Calculated properties

Crystal & Case & Method & Remark & Result \\
\hline
Al at the Cu(111)/β-Si₃N₄(0001) coincidence interface & 0.50 nm² of interface per solute atom, surface cell ratio 9:1, relative rotation 0°, residual Si₃N₄ strain -0.3% / -0.3% & DFT (r2SCAN) & not checked against measurements; an idealized interface, with no sites tried inside the Si3N4; may not be fully relaxed; the conductor would break within itself first; the fracture surfaces are metastable; includes a transfer of charge that parted faces wouldn't have & free-surface segregation energy from a substitutional site in bulk Cu (negative if bound) (solute on the Si3N4 fracture surface) -0.14 eV \\
Cl at the Σ13 (510)[001] symmetric tilt grain boundary in fcc Cu & one solute atom per 0.98 nm² & DFT (r2SCAN) & not checked against measurements & free-surface segregation energy from a substitutional site in bulk Cu (negative if bound) (solute left where the cleavage finds it) -4.12 eV \\
interfacial Sn in the Cu(111)/N-TiN(111) coincidence interface (N-terminated TiN) & 0.66 nm² of interface per solute atom, surface cell ratio 4:3, relative rotation 30°, residual TiN strain -2.4% / -2.4% & DFT (r2SCAN) & not checked against measurements; an idealized interface, with no sites tried inside the TiN & free-surface segregation energy from a substitutional site in bulk Cu (negative if bound) (solute on the TiN fracture surface) -2.49 eV \\
interfacial Bi in the Cu(111)/N-TaN(0001) coincidence interface (N-terminated TaN, WC structure type) & 0.66 nm² of interface per solute atom, surface cell ratio 4:3, relative rotation 30°, residual TaN strain -0.6% / -0.6% & DFT (r2SCAN) & not checked against measurements; an idealized interface, with no sites tried inside the TaN; the fracture surfaces are metastable & free-surface segregation energy from a substitutional site in bulk Cu (negative if bound) (solute on the TaN fracture surface) -2.83 eV \\
Co at the coincidence interface of Cu(111) with cubic (3C) SiC(111) terminated by Si & 0.72 nm² of interface per solute atom, surface cell ratio 13:9, relative rotation 13.9°, residual SiC strain -1.4% / -1.4% & DFT (r2SCAN) & not checked against measurements; an idealized interface, with no sites tried inside the SiC; the conductor would break within itself first; includes a transfer of charge that parted faces wouldn't have & free-surface segregation energy from a substitutional site in bulk Cu (negative if bound) (solute on the SiC fracture surface) -0.02 eV \\